Simulation summary

According to AM05, the PtIn2 (101) surface [I4/mcm, tetragonal] (6.4 Å thin film) has an electron work function of 4.1 eV.

According to HSE06, the Ca2AlSi (010) surface [Amm2, orthorhombic] (6.6 Å thin film) has an electron work function of 3.4 eV.

According to PBEsol, the SrNi4Ga2 (101) surface [I4/mcm, tetragonal] (10.5 Å thin film) has an electron work function of 3.5 eV.

At the r2SCAN level, the MnFeAl2 (110) surface [Cmcm, orthorhombic] (12.2 Å thin film) (remark: doubtful) shows an electron work function of 4.6 eV.

At the HSE06 level, the (001) surface of MnGaGe [I4/mmm] (11.5 Å film) (remark: doubtful) shows an electron work function of 4.9 eV.

At the PBEsol level, the (0001) surface of MnAu3 [P63/mmc] (9.4 Å film) (remark: not the ground state) shows an electron work function of 4.9 eV.

According to HISS, the LaRh2P2 (100) surface [I4/mmm, tetragonal] (8.3 Å thin film) has an electron work function of 4.1 eV.

At the BEEF-vdW level, the Ta5Co (010) surface [Cmmm, orthorhombic] (19.9 Å thin film) shows an electron work function of 4.8 eV.

At the r2SCAN level, the Sc2Ni2Si (010) surface [C2/c, monoclinic] (10.0 Å thin film) shows an electron work function of 3.7 eV.

At the rev-vdW-DF2 level, a (100) film of NbRh5 (about 8 Å thick) shows an electron work function of 4.8 eV.

At the r2SCAN level, the (010) surface of WIrRh [P21/m] (8.7 Å film) shows an electron work function of 5.1 eV.

According to LDA, the PtGeTe (010) surface [Pca21, orthorhombic] (12.6 Å thin film) has an electron work function of 5.2 eV.

At the LDA level, a nanosheet of PtNb2S4Se2 [C2/m, monoclinic] (thickness 1 layer) shows an electron work function of 5.5 eV.

At the r2SCAN level, a (10-10) film of Fe3Al (about 9 Å thick ({10-10} on the underlying hexagonal axes), with Ni for the outermost Fe) shows an electron work function of 4.7 eV.

According to LDA, the YZrCo2 (110) surface [P4/mmm, tetragonal] (9.0 Å thin film) has an electron work function of 3.8 eV.

According to r²SCAN+SOC, the PdAuSn6Sb2 (100) surface [C2, monoclinic] (17.4 Å thin film) (remark: doubtful: the cells may differ in a second way, such as a distortion that only some of them made, so their differences needn't come from the stated change) has an electron work function of 4.3 eV.

At the r2SCAN level, the (101) surface of SrCa2Au3 [P4/mmm] (6.9 Å film) shows an electron work function of 3.1 eV.

According to r2SCAN, the (100) surface of YTaGe [P4/nmm] (6.0 Å film) has an electron work function of 3.8 eV.

At the HSE06 level, the Zr4Al (110) surface [I4/m, tetragonal] (14.9 Å thin film) shows an electron work function of 3.3 eV.

According to r2SCAN, the (100) surface of PdTe5 [P2/m] (20.3 Å film) has an electron work function of 4.9 eV.

At the SG4 level, the (110) surface of Y3PdZn2 [P4/mmm] (5.0 Å film) shows an electron work function of 3.1 eV.

At the mBEEF level, the (100) surface of CaMnSb2 [P4/nmm] (4.3 Å film) (remark: not the ground state) shows an electron work function of 4.3 eV.

At the rev-vdW-DF2 level, the Au2Sn3 (0001) surface [P63/mmc, hexagonal] (13.1 Å thin film) shows an electron work function of 4.3 eV.

At the vdW-DF-cx level, a (001)-oriented film of LaAlGe2 (thickness ≈ 7 Å, indices referred to the ordered cell) shows an electron work function of 3.7 eV.

According to r²SCAN+SOC, the Pt2Ag3 (10-11) surface [R-3m, rhombohedral] (7.2 Å thin film) has an electron work function of 4.7 eV.

According to r²SCAN+SOC, the (010) surface of LaY5As6 [C2/m] (18.5 Å film) has an electron work function of 3.9 eV.

According to HSE12s, the Ca2Ir2InSn3 (010) surface [Cm, monoclinic] (8.7 Å thin film) has an electron work function of 4.0 eV.

At the BEEF-vdW level, the IrNiCu4 (110) surface [P4/mmm, tetragonal] (9.2 Å thin film) shows an electron work function of 5.2 eV.

According to r2SCAN, the La3Co3Bi (0001) surface [P63/m, hexagonal] (6.3 Å thin film) has an electron work function of 2.9 eV.

At the HISS level, the (100) surface of Ti4MoN4 [I4/m] (6.6 Å film) shows an electron work function of 2.8 eV.

According to PBEsol, the Zr3GaO (100) surface [Cmcm, orthorhombic] (6.9 Å thin film) has an electron work function of 3.2 eV.

At the vdW-DF-C09 level, the (110) surface of Y2ZnAl [Fm-3m] (12.6 Å film) shows an electron work function of 3.1 eV.